Compound, Case, Theory, Remark, on-site IFC of Ir (softest axis) [eV/Å²], on-site force constant of Ir along the intermediate principal axis [eV/Å²], on-site IFC of Ir (stiffest axis) [eV/Å²]
4H-silicon carbide, "iridium replacing carbon (Ir(C)), 4H, C k site, -1 charge state, off-center Ir", PBEsol, "from a small supercell, whose images affect the defect strongly", 23.3, 24.0, 31.3